crystal; experiment; method; remark; result
PbTe (100) grown on Si2CN4 (100); -; r2SCAN+rVV10; -; "work of separation 0.651 J/m²; shortest distance across 2.38 Å; interface dipole -0.508 eV"
TaC (100) grown on t-HfO2 (001); -; r2SCAN+rVV10; this method failed a lab check: work of separation; work of separation 2.00 J/m²
Y2BiO2 (001) grown on SrRuO3 (010); -; r2SCAN+rVV10; -; "work of separation 4.27 J/m²; shortest distance across 2.36 Å; contact potential -0.843 eV"
Ta2B (101) grown on Lu (0001); -; r2SCAN+rVV10; -; "work of separation 3.62 J/m²; shortest distance across 2.53 Å; contact potential 0.0352 eV"
AlAsO4 (0001) grown on Na3P (0001); -; r2SCAN+rVV10; -; "work of separation 1.60 J/m²; shortest distance across 2.25 Å; interface dipole 1.28 eV"
monolayer WSSe stacked on monolayer ZrSeS; -; r2SCAN+rVV10 with HSE06 band edges; this method failed a lab check: barrier for holes; hole barrier from the lower sheet into the upper -0.985 eV
Au(001) on Al2O3(100) (β-gallia structure); Au on Al2O3 (amorphous): Schottky barrier for electrons = 4.1 eV (ALD film on (100) Si, not crystallized, internal photoemission); r2SCAN+rVV10 with HSE06 band edges; -; electron barrier 3.37 eV
monolayer W0.5Mo0.5S2 stacked on monolayer ZrS2; -; r2SCAN+rVV10; -; "binding energy 15.8 meV/Å²; spacing 3.31 Å; interface dipole -0.0686 eV"
Ti2O (0001) grown on Ta2N (10-10), lattice match 3; -; r2SCAN+rVV10; -; "work of separation 4.53 J/m²; shortest distance across 2.04 Å; contact potential 0.385 eV"
monolayer GaGeTe stacked on monolayer MoSi2N4; -; r2SCAN+rVV10 with HSE06 band edges; this method failed a lab check: barrier for holes; hole barrier from the lower sheet into the upper -0.634 eV
film of Rh (111) on Zr-terminated SrZrO3 (101) (orthorhombic perovskite type); -; r2SCAN+rVV10; -; spacing 2.12 Å
GaTe monolayer/Cu3Au (111); -; r2SCAN+rVV10; -; "unrelaxed work of separation 0.739 J/m²; spacing 2.60 Å; work function of the contact 4.87 eV; change of vacuum level on adding the sheet -0.778 eV"
cubic TaN (100) grown on Ta2Si (101), lattice match 2; -; r2SCAN+rVV10; -; "work of separation 3.49 J/m²; shortest distance across 2.16 Å; contact potential -0.883 eV"
I41/amd Mg2NF(101) on Fm-3m K2Te(110), fit 2; -; r2SCAN+rVV10; -; "work of separation 0.523 J/m²; shortest distance across 2.63 Å; interface dipole -0.183 eV"
La2SiO5 (10-1) on an Ag3AsS4 (010) substrate; -; r2SCAN+rVV10 with HSE06 band edges; -; "valence offset (film less substrate) -1.26 eV; conduction offset (film less substrate) 3.39 eV"
Se (10-10) grown on Ba2SnO4 (001); -; r2SCAN+rVV10; -; "work of separation 0.495 J/m²; shortest distance across 1.95 Å; interface dipole 1.98 eV"